crystal & space group & case & functional & remark & result & measured \\
\hline
Cd₂SSe & P3m1 & - & r2SCAN meta-GGA & - & lattice constant a 4.253 Å; lattice constant c 6.936 Å; density 5.134 g/cm³; mean distance to the nearest neighbour 2.577 Å & - \\
GaN & P-6m2 & - & DFT (PBE) & - & density of states within about 0.2 eV of the Fermi level 0.269 states/eV per atom; mean Fermi velocity 4.982 10⁵ m/s; energy relative to the wurtzite structure 947.8 meV/atom & - \\
GaInSbAs & R3m & - & DFT (PBEsol) & - & volume 28.6 Å³/atom & - \\
TiZrS₄ & P-3m1 & - & DFT-LDA & without LO-TO splitting & highest zone-center phonon frequency 376 cm-1 & - \\
CdZnS2 & P3m1 & -1.2% biaxial strain in the (0001) plane & Stillinger-Weber (force field) & - & energy relative to the unstrained cell 3.110 meV/atom; mean in-plane stress, positive in tension -1.875 GPa & - \\
Ga₃ScMg₂O₈ & Cm & -1.5% biaxial strain in the (001) plane & DFT (PBE) & - & volume 11.2 Å³/atom & - \\
Al2PAs & R3m & - & DFT (PBE) & - & computed band gap 1.42 eV & - \\
Al₂Co & P-3m1 & - & PET-OMat-S (machine-learned potential) & - & shear modulus (Hill average) 51.20 GPa; Young's modulus (Hill average) 133.9 GPa; elastic constant C11 179.9 GPa; elastic constant C12 102.8 GPa; elastic constant C13 52.01 GPa; elastic constant C33 272.5 GPa & - \\
ZnCdSeTe & Pmm2 & -2% uniaxial strain along [010] & DFT (PBEsol) & - & longest distance from Se to its first shell of neighbours 2.631 Å; mean transverse strain 0.633 % & - \\
LaSi₂NbO₈ & I-4m2 & +2.4% biaxial strain in the (100) plane, other dimensions held & DFT (PBEsol) & - & energy relative to the unstrained cell 19.11 meV/atom; mean in-plane stress, positive in tension 10.59 GPa & - \\
MgZnSSe & Pmm2 & -1% uniaxial strain along [001] & r2SCANh & - & computed smallest direct gap 3.163 eV & - \\
zinc-blende GaP & F-43m & +1% biaxial strain in the (110) plane & revPBE & - & computed smallest direct gap 1.796 eV & unstrained GaP (F-43m): smallest direct gap = 2.76 eV (E0 transition) \\